Calculated properties

We ran ωB97M-V//r²SCAN+rVV10 on Hf(NMe2)4 adsorbed on fluorinated monoclinic HfO2(-111), with 18.3 F per nm² (coverage 0.76 per nm², intact) (remark: not checked against measurements; the surface is metastable, as it has a lower form; a bond of the surface opens) and found that its electronic adsorption energy ΔE_ads, exothermic negative is -2.72 eV.

We ran LAK on r²SCAN geometries on an O atom (bonded to 1 In, 1 Ga and 1 Zn; 3.44 Å from the defect) at interstitial H (charge +1; as a hydroxyl; nearest metals Zn at 2.4 Å, Zn at 2.5 Å, In at 2.6 Å, Ga at 2.9 Å and In at 3.0 Å) in amorphous phase of InGaZnO4 (3 K/ps quench) (remark: such values missed their lab check; a learned potential made the glass; includes a lasting rearrangement of the glass) and found that its NQCC C_Q for ¹⁷O is 3.79 MHz.

We ran rev-vdW-DF2 on the reaction Ru(CH2CHCH2)2* → Ru(CH2CHCH2)* + CH2CHCH2* on Ru(0001) (remark: this method missed its lab check; the barrier may be far too high, as the path may not begin at the reactant's lowest pose) and found that its activation energy (Ea) relative to the adsorbed reactant state is 0.62 eV.

When NH3 adsorbed on Ge(100)-(2×1), with one SH and one H on each dimer, and every SH on the same side of the row (coverage 0.78 per nm², intact) is calculated with rev-vdW-DF2//r²SCAN+rVV10 (remark: not checked against measurements), the electronic adsorption energy ΔE_ads, exothermic negative is -0.40 eV.

We ran r²SCAN ΔSCF on HSE06 geometries on an N atom (bonded to 2 Si at 1.69 Å with an angle of 131°; 4.8 Å from the defect's centre; 1.6 Å into the amorphous Si3N4 from the interface at the N face (000-1) of GaN) at an N vacancy (charge -1; 5.5 Å into the amorphous Si3N4 from the interface at the Ga face (0001) of GaN) in a stack of GaN with Si3N4 films on its polar faces (remark: atoms' shifts narrowly missed their lab check; one small model of the interface; includes a wider rearrangement of the stack; atoms move off their sites; a bond of the stack has broken; includes this model's interface dipole) and found that its N 1s core-level shift relative to the mean binding energy inside defect-free GaN is -1.23 eV.

We ran rev-vdW-DF2 on SiH3F/C54-TiSi2(131) (Si/Ti-terminated, axis convention a < b < c) (remark: this method missed its lab check) and found that its adsorbate binding energy (negative = attractive) is -1.31 eV and its energy of formation from HF(g), SiH4(g) and H2(g) is -2.41 eV.

When MoO2Cl2* dissociation to MoOCl2* + O* on O/Mo(321) with an initial coverage of 10.8 O atoms/nm² (supercell area of 1.11 nm²) is calculated with RPBE//rev-vdW-DF2 (remark: the barrier may be far too high, as the path may not begin at the reactant's lowest pose; the saddle has no imaginary mode on a rigid slab; the layer rearranges into a higher form than its reference, and a lower one may exist; an earlier saddle may be higher), the transition-state energy referenced to the vapour-phase reactant is 0.13 eV and the coverage-induced shift of the transition-state energy from its clean-surface value, both relative to the gas phase is 3.98 eV.

When gaseous TaCl4(OMe) (name: tetrachloro(methoxo)tantalum) is calculated with binary-encounter-Bethe (BEB) theory on Hartree-Fock orbitals with an ωB97M-V threshold (remark: not checked against measurements; Hartree-Fock's electronic state may differ from DFT's), the total electron-impact ionization cross section at the peak is 19.3 Å² and the position of the maximum in the electron ionisation cross-section is 76 eV.

When an O vacancy (charge +1; the missing O was bonded to 3 Ga; nearest metals Ga at 1.8 Å, Ga at 2.1 Å, Ga at 3.0 Å, Ga at 3.2 Å and Ga at 3.3 Å) in non-crystalline Ga2O3 is calculated with HSE06 on r²SCAN geometries (remark: not checked against measurements; a learned potential made the glass; this form is never the stable one in HSE06), the In, Ga and H hyperfine-induced ESR width (SD of the full spectrum about its centre) is 137.2 mT, the standard deviation of the full EPR spectrum due to In, Ga and H hyperfine splittings excluding the largest-contributing nucleus is 2.3 mT and the spin PR (fraction of the ~180-atom supercell) is 0.018.

When the third transition state in the aqueous cleavage of the Si-N bond of Si(NHSiH3)2(NH2)-NHSiH3 (a cluster model of silicon nitride) by water (3 further explicit waters, in pure water, associative path; at this point: Si-N breaks) is calculated with ωB97M-V/SMD//B3LYP-D4, the Si-N Wiberg bond order (bond to the leaving group) is 0.21, the charge of the central Si in Knizia's intrinsic atomic orbital scheme is 1.74 e and the intrinsic atomic orbital (IAO) charge of the departing nitrogen is -0.96 e.

When gaseous TeHF (name: fluorohydridotellurium) is calculated with ωB97M-V without VV10//ωB97X-D3(BJ), the dipole moment is 2.21 D.

We ran r²SCAN-D4/SMD//B3LYP-D4 on the Ge(OH)3-GeH3 + H2O2 reaction in water (Ge–Ge bond oxidation, Ge cluster model) (3 additional explicit water molecules, 1 M etchant, stepwise oxidation, alternative to the lowest pathway found) (remark: this method missed its lab check; ωB97M-V's barriers for Ge and SiGe are far above those from measured etch rates) and found that its largest free energy barrier at 25 °C measured from the reactants or any preceding minimum is 79.1 kJ mol⁻¹.

When a pair of neutral Ca and Nb atoms in vacuum (lowest electronic state found, interaction energy divided by the bare nuclear Coulomb repulsion) is calculated with scalar-relativistic r²SCAN (remark: not checked against measurements), the interatomic screening function at 0.25 Å separation is 0.185, the interatomic screening function at 0.3 Å separation is 0.147, the interatomic screening function at 0.35 Å separation is 0.119, the interatomic screening function at 0.4 Å separation is 0.0935, the interatomic screening function at 0.45 Å separation is 0.0751 and the interatomic screening function at 0.5 Å separation is 0.0615.

We ran ωB97X-D3(BJ) on gaseous PCl2(NHtBu) (name: (tert-butylamino)dichlorophosphine) and found that its shortest distance from the central phosphorus atom to a ligand chlorine atom is 2.055 Å, its longest P–Cl distance from the central atom to a ligand is 2.102 Å, its P–N distance is 1.657 Å, its bond angle ∠(Cl–P–Cl) is 98 °, its smallest ∠(Cl–P–N) is 97 ° and its maximum bond angle θ(Cl-P-N) is 105 °.

When C_i near the SiO2/4H-SiC interface, polar (0001) and (000-1) faces (depth 2.2 Å in a-SiO2 from interface 2 with the C face (000-1) of 4H-SiC, bonding 2O+1Si (charge +2) and 1O+2Si (charge -2)) is calculated with HSE06 (remark: one site in one model), the M_tot (spin) for charge state +2 is 0.00 μ_B, the shortest bond distance from the C atom, to a neighbouring O, charge state +2 is 1.263 Å and the IAO charge on the carbon atom (q = +2) is 0.35 e.

When CH2CCCHCHC on Al/Ir-terminated IrAl(110) is calculated with r²SCAN+rVV10//rev-vdW-DF2 (remark: the same calculation in rev-vdW-DF2 missed its lab check), the ΔE_form (ref. CH4(g) and H2(g)) is 7.95 eV.

We ran r2SCAN on the C40 TaSi2(0001) / 4 atomic planes of hcp Ru(0001) / C40 TaSi2(0001) junction (layers bottom-up, 1:3:1 surface cells, max. strain 1.3%, close-packed directions parallel) (remark: an idealized interface; a lower structure may exist) and found that its net Bader charge per unit area of the lower TaSi2 is 3.7 e/nm², its Bader net charge per nm² of interface, Ru is -8.4 e/nm² and its net Bader charge per unit area on the top TaSi2 is 4.7 e/nm².

We ran HSE06 on a substitutional tantalum impurity at the gallium site in CuAu-I GaAlAs2 (atomically ordered alloy) (remark: spin-orbit coupling matters here, and is left out; less sure for a partly filled d or f shell) and found that its (+/0) charge transition level above the VBM is 0.83 eV and its (+/0) charge transition level below the CBM is 1.02 eV.

When cubic SiC (3C, F-43m) with 3.7% of the silicon atoms replaced by boron (1.8×10²¹ cm⁻³) (periodic charge-neutral doping, pristine r2SCAN lattice constants, SOC not included) is calculated with TASK on r²SCAN geometries (remark: not checked against measurements), the hole–dopant scattering potential (rms matrix element × cell volume) for states 0.83 Å⁻¹ apart and 0.26 eV from the band edge is 16 eV Å³.

When gaseous ZnEt2(NHMe2) (name: (dimethylamine)diethylzinc) is calculated with B2GP-PLYP-D3(BJ)//ωB97X-D3(BJ) (remark: not checked against measurements), the ionisation energy (vertical) is 7.79 eV and the adiabatic IE is 6.96 eV.

We ran r²SCAN+rVV10 on AlN, layered hexagonal, buckling suppressed by constraint, cation-site dopants Mg (33.3%) and V (16.7%) (stress-free, Al24Mg16V8N48 SQS supercell, one configuration) and found that its V per cation is 20.76 Å³ and its c-to-a ratio is 1.229.

We ran HSE06-D3//r²SCAN+rVV10 on benzene adsorbed on β-Si3N4(0001) with 6.0 F and 6.0 NH per nm² (molecularly adsorbed at 0.67 per nm²) (remark: not checked against measurements) and found that its electronic adsorption energy ΔE_ads, exothermic negative is -0.47 eV.

We ran r²SCAN-D4//ωB97X-D3(BJ) on the gas-phase ion-pair formation e⁻ + AlBr → Al⁺ + Br⁻ + e⁻ (remark: not checked against measurements) and found that its minimum energy thermochemically required for the reaction at 0 K is 7.33 eV.

We ran LDA on r²SCAN+rVV10 geometries on an isolated slab with 6 metal-atom layers built from bulk ferroelectric Pca21 HfO2 in the (001) orientation (c-axis polarization, 1×2 cell (52 Å²) containing 1 O vacancy and 2 Sm in place of Hf, the dopants in the outermost cation plane on the P+ side, with 2 OH⁻ adsorbed on P+ and 2 H⁺ on P−) (remark: not checked against measurements; includes a lasting rearrangement of the host; sensitive to the arrangement of H) and found that its vacuum-level offset of the doped film minus that of the undoped film (positively polarized surface relative to negatively polarized surface) is -0.34 eV.

We ran HSE06 (partly with r²SCAN force constants) + T-matrix and Boltzmann transport on Fe on C's site in 4H-SiC (P63mc) (4H polytype, quasi-cubic (k) C site, charge +2, 2 unpaired electrons, Fe relaxed off the site, no free-carrier scattering, 1e20 defects/cm³, averaged over directions) (remark: the same calculation in r2SCAN missed its lab check on dopants that give free carriers; the defect's scattering is probably a little low; leaves out scattering by the defect's spin or reorientation; may not be converged in the phonon mesh; from a small supercell, whose images affect the defect strongly) and found that its κph at room temperature for a 20 nm phonon-boundary scattering length is 23.0 W m-1 K-1, its κph at room temperature for a 100 nm phonon-boundary scattering length is 44.1 W m-1 K-1 and its κph at room temperature for a 1000 nm phonon-boundary scattering length is 71.2 W m-1 K-1.

We ran harmonic transition-state theory on rev-vdW-DF2 on the reaction Mo(N(CH3)2)2(NH)* → Mo(N(CH3)2)(NH)* + N(CH3)2* on Mo/N-terminated β-Mo2N(001) (remark: this method missed its lab check on barriers; only an estimate, as no saddle converged) and found that its base-10 logarithm of the forward reaction rate constant in s⁻¹ at 200 °C is 7.9, its base-10 logarithm of the forward reaction rate constant in s⁻¹ at 300 °C is 8.7, its base-10 logarithm of the forward reaction rate constant in s⁻¹ at 400 °C is 9.4 and its log10 kb (s⁻¹ per site, unit coverages) at 300 °C is 7.8.

When Co on Al's site in AlSb (F-43m) is calculated with DD-RSH-CAM, the closest cobalt–antimony distance, charge state 0 is 2.66 Å, the Δr(Co) from the lattice site, q = 0 is 0.03 Å, the closest cobalt–antimony distance, charge state -1 is 2.67 Å and the Δr(Co) from the lattice site, q = -1 is 0.03 Å.

When the reaction O-H* + benzaldehyde → O-(benzaldehyde·H)* on amorphous SiO2 film surface with an areal OH density of 4.1/nm² (surface cell area 1.45 nm²) is calculated with r²SCAN+rVV10 (remark: one patch of a glass that a learned potential made; the slab has a lower form), the transition-state Bader charge of the reacting H atom is 0.64 e and the transition-state Bader charge of the reacting C atom is 0.79 e.

We ran LAK on r²SCAN geometries on ZnO in the P63mc structure containing 8.8×10²⁰ niobium impurities per cubic centimeter on 2.08% of the zinc lattice positions (periodic array of neutral dopants, at the undoped r2SCAN lattice, site symmetry m, no spin-orbit coupling) (remark: not checked against measurements; another form is close in energy, and other methods may prefer it) and found that its total magnetization per dopant atom is 1.21 μ_B, its Nb local moment is 0.91 μ_B and its magnetization on the sites adjacent to Nb is 0.06 μ_B.

When the gas-phase ligand exchange MoF6 + Zn(C2H5)2 → Mo(C2H5)F5 + Zn(C2H5)F is calculated with ωB97X-D3(BJ), the S(products) − S(reactants) at 298 K and 1 bar is 12.5 J/(mol K) and the ΔZPVE from reactants to products is 4.2 kJ mol⁻¹.

When Ir self-diffusion along the Σ5 (310)[001] symmetrical tilt grain boundary in face-centred cubic Ir is calculated with r2SCAN (remark: this method missed its lab check), the VFE of Ir is 1.31 eV and the formation energy of the Ir self-interstitial atom (SIA) is 1.69 eV.

We ran RPBE//rev-vdW-DF2 on the elementary reaction SiI* → I* + Si* on the Si-terminated (011) surface of PtSi in the b < a < c axis setting and found that its activation energy (Ea) relative to the adsorbed reactant state is 0.14 eV.